DFT results

| compound | space group | system | functional | result |
|---|---|---|---|---|
| Ag3SF | R3 | free holes | HSE06 + SOC | highest power factor over relaxation time (with a coefficient of at least 100 microvolt per K, 300 K) 18 ×10¹⁰ W/(m K² s) |
| Hg2SnSiP4 | I-4 | n-type conduction | HSE06 + SOC | highest power factor over relaxation time (with a coefficient of at least 100 microvolt per K, 300 K) 1.1 ×10¹⁰ W/(m K² s); highest power factor over relaxation time (with a coefficient of at least 100 microvolt per K, 600 K) 3.7 ×10¹⁰ W/(m K² s) |
| Zn2SnSiAs4 | I-4 | n-type conduction | r2SCAN + SOC | highest power factor over relaxation time (with a coefficient of at least 100 microvolt per K, 300 K) 3.2 ×10¹⁰ W/(m K² s); highest power factor over relaxation time (with a coefficient of at least 100 microvolt per K, 600 K) 27 ×10¹⁰ W/(m K² s) |
| KSb(PO4)2 | R-3 | electrons | r2SCAN + SOC | highest power factor over relaxation time (300 K) 3.8 ×10¹⁰ W/(m K² s); highest power factor over relaxation time (600 K) 8.4 ×10¹⁰ W/(m K² s); highest power factor over relaxation time (900 K) 11 ×10¹⁰ W/(m K² s) |